r2SCAN run on Co3Ir (P63/mmc) finished: DOS at the Fermi level = 0.76 per eV per atom
r2SCAN run on CaMg2SbN (P4/mmm) finished: Bader volume averaged over Ca sites = 12.4 Å3, Bader volume averaged over Mg sites = 6.4 Å3, Bader volume averaged over Sb sites = 46.4 Å3, Bader volume averaged over N sites = 21.2 Å3
r2SCAN run on CoNi3 (P63/mmc) finished: mean Bader charge on cobalt atoms = 0.23 e, mean Bader charge on nickel atoms = -0.08 e
r2SCAN + SOC run on Li2AgBi3Se6 (C2/m) finished: valence-band spin splitting = 0.00 meV, valence-band spin-splitting coefficient α = 0.00 eV Å, spin-splitting energy ΔE (CB) = 0.00 meV, spin-splitting parameter α of the conduction band = 0.00 eV Å
r2SCAN+U run on CuPdRh2O6 (Cmmm) finished: L* = 62, CIELAB a* = 3, CIELAB yellow-blue coordinate b* = -5, CIELAB chroma = 6
r2SCAN run on CoNi4Cu (P4/mmm) finished: absorptive part of the interband relative permittivity at 3 eV = 12, absorptive part of the interband relative permittivity at 5 eV = 4.2
HSE06 run on V2Ru3Si2 (R3m) finished: computed direct gap E_g^dir = 1.40 eV, computed fundamental gap including spin–orbit effects = 0.74 eV, computed E_g^dir (with SOC) = 1.37 eV
HSE06 run on Tl2CrI6 (Fm-3m) finished: computed E_g = 0.00 eV
r2SCAN run on Ag2HgSiSe2S2 (C2) finished: electron effective mass along [010] = 0.16 m_0, electron m* at 11° relative to the a–b plane normal = 0.16 m_0, electron effective mass at 11° from the a axis = 0.24 m_0
r2SCAN run on Ca3ThPu2N6 (C2/m) finished: hole effective mass m_h* at 19° to the [101] axis = 0.37 m_0, m_h* (∥ b) = 1.2 m_0, hole effective mass m_h* at 22° to the [10−1] axis = 4.8 m_0
r2SCAN+U run on Na5FeF8 (Cmmm) finished: Bader volume averaged over Na sites = 8.3 Å3, Bader volume averaged over Fe sites = 7.2 Å3, Bader volume averaged over F sites = 17.1 Å3
r2SCAN run on BaAg2In3 (Cmcm) finished: first-neighbor distance r(Ag–In) = 2.79 angstrom, NN In–In separation = 2.94 angstrom, first-neighbor distance r(Ba–In) = 3.65 angstrom
r2SCAN+rVV10 run on K2AgYCl6 (P21/c) finished: first-neighbor distance r(Y–Cl) = 2.63 angstrom, first-neighbor distance r(Ag–Cl) = 2.69 angstrom, first-neighbor distance r(K–Cl) = 3.10 angstrom
r2SCAN+rVV10 run on Y5Al2Bi2 (Cmce) finished: worst-axis ρ_0λ = 177 ×10⁻¹⁶ Ω m², spin polarisation of the current = 57 %
r2SCAN+rVV10 shifted to the HSE06 gap run on RbAuCl2 (P63/mmc) finished: refractive index n (λ → ∞) = 1.58, optical dielectric constant = 2.49, index of refraction at 589 nm = 1.60, birefringence Δn at long wavelengths = 0.162, double refraction for 589 nm light = 0.172, ν_d = 37
HSE06 run on Cs3Mn2Cl7 (I4/mmm) finished: computed E_g = 5.44 eV
HSE06 run on CdMn2TiO6 (R3) finished: magnitude of the largest Mn magnetic moment within atomic spheres = 4.13 Bohr magnetons
r2SCAN+U run on Y2NiAlO6 (P21/c) finished: energy above hull (E_hull) = 32 meV per atom, ρ = 5.70 g/cm³
r2SCAN shifted to the HSE06 gap run on beta-HfMo2O8 finished: refractive index n (λ → ∞) = 2.18, optical dielectric constant = 4.73, index of refraction at 589 nm = 2.24, birefringence Δn at long wavelengths = 0.155, double refraction for 589 nm light = 0.173, ν_d = 25
r2SCAN run on Y3Co8Ni (R-3m) finished: local magnetic moment on Ni = 0.40 Bohr magnetons
r2SCAN+rVV10 run on C10H6N2S2 (C2/c) finished: elastic stiffness C11 = 32.3 GPa, elastic stiffness C12 = 6.4 GPa, elastic stiffness C13 = 14.1 GPa, elastic stiffness C22 = 27.2 GPa, elastic stiffness C23 = 5.4 GPa, elastic stiffness C33 = 21.6 GPa
r2SCAN run on Eu2RhSbO7 (Imma) finished: Eu-projected spin moment magnitude from a calculation with spin-orbit coupling = 6.04 Bohr magnetons, Rh-projected spin moment magnitude from a calculation with spin-orbit coupling = 0.21 Bohr magnetons, net spin magnetic moment including spin–orbit interaction = 11.96 μB per formula unit
r2SCAN+rVV10 run on Rb2KHTe (P4/mmm) finished: first-neighbor distance r(K–H) = 2.70 angstrom, first-neighbor distance r(Rb–H) = 2.75 angstrom, first-neighbor distance r(Rb–Te) = 3.86 angstrom
r2SCAN run on Ce2BiCuS5 (Pnma) finished: volume per atom = 22.4 Å³ per atom
r2SCAN+U run on Ba2YCoO5 (P21) finished: Bader volume averaged over Ba sites = 23.2 Å3, Bader volume averaged over Y sites = 12.7 Å3, Bader volume averaged over Co sites = 10.1 Å3, Bader volume averaged over O sites = 15.7 Å3
r2SCAN+rVV10 run on Cd(NH2)I (Pmma) finished: computed E_g^dir (with SOC) = 2.80 eV
r2SCAN run on Ta2Mn3Al (P63/mmc) finished: net magnetization = 0.00 μ_B/atom
r2SCAN run on YMg4Zn (Pmma) finished: hyperbolic bandwidth = 0.00 eV, mean interband ε″ (800–2500 nm) = 49
r2SCAN+U run on KMnNpO6 (P312) finished: local magnetic moment on Mn = 2.57 Bohr magnetons, local magnetic moment on Np = 0.11 Bohr magnetons
r2SCAN+U run on Ni3PtO2(BO3)2 (C2/m) finished: principal EFG component V_zz at the B site = 2.71 ×10²¹ V/m², asymmetry parameter η of the B EFG tensor = 0.64, magnitude of the B quadrupole coupling constant = 2.66 MHz, B NQR frequency ν_NQR (highest line) = 1.42 MHz
HSE06 run on Y4SnN3 (P63/mmc) finished: computed E_g = 0.00 eV
r2SCAN run on SmCuSi (P63/mmc) finished: first-neighbor distance r(Cu–Si) = 2.39 angstrom, first-neighbor distance r(Sm–Cu) = 3.10 angstrom